Computed values

* ordered MgSe₀.₇₅Te₀.₂₅ [No. 8], +1% uniaxial strain along [010]: DFT-LDA strain energy per atom 0.319 meV atom⁻¹, axial stress under uniaxial loading (tensile positive) 0.373 GPa
* Sc2Se3 [Immm], -0.5% uniaxial strain along [010]: LAK strain energy per atom 0.350 meV atom⁻¹, axial stress under uniaxial loading (tensile positive) -0.700 GPa
* Ga₅InSb₆ [No. 156], -1% biaxial strain in the (10-10) plane: DFT (PBEsol) strain energy per atom 1.964 meV atom⁻¹, average in-plane stress (tensile positive) -1.076 GPa
* ordered Hg₀.₆Zn₀.₄Te [No. 119], +2.4% uniaxial strain along [001], other dimensions held: r²SCAN+D3(BJ) strain energy per atom 3.371 meV atom⁻¹, axial stress under uniaxial loading (tensile positive) 1.394 GPa
* BS₃Y [No. 12], +1.5% biaxial strain in the (001) plane: r2SCAN meta-GGA strain energy per atom 3.535 meV atom⁻¹, average in-plane stress (tensile positive) 2.060 GPa
* As₂Se₃ [No. 164], +1.6% biaxial strain in the (0001) plane: optB86b-vdW strain energy per atom 4.133 meV atom⁻¹, average in-plane stress (tensile positive) 1.761 GPa
* Al2O3 [R3m], +2.4% biaxial strain in the (10-10) plane, other dimensions held: rigid-ion Morse (force field) strain energy per atom 15.11 meV atom⁻¹, average in-plane stress (tensile positive) 10.70 GPa
* NbSe₄Y [No. 15], +2% biaxial strain in the (010) plane: r2SCAN meta-GGA strain energy per atom 7.706 meV atom⁻¹, average in-plane stress (tensile positive) 2.439 GPa
* HfO₂ [No. 137], +4.5% uniaxial strain along [001]: DFT-LDA strain energy per atom 19.85 meV atom⁻¹, axial stress under uniaxial loading (tensile positive) 12.59 GPa
* CuGa₃In₂O₆ [No. 12], +3% biaxial strain in the (001) plane: HSE06 hybrid DFT (remark: doubtful: this method may have relaxed the cell to another structure than the given one) strain energy per atom 8.411 meV atom⁻¹, average in-plane stress (tensile positive) 4.074 GPa
* Ruddlesden-Popper O₄Sr₂Ti [No. 139], +3.6% shear strain between [110] and [001]: DFT (PBEsol) strain energy per atom 3.819 meV atom⁻¹, shearing stress 2.545 GPa
* N₂Ru [No. 58], +1.5% uniaxial strain along [001]: DFT (PBEsol) strain energy per atom 2.400 meV atom⁻¹, axial stress under uniaxial loading (tensile positive) 5.760 GPa